Simulation summary

SiO2, (0001)-oriented film, about 9 Å thick, with S for the outermost O / PBE0@PBE / EA 3.46 eV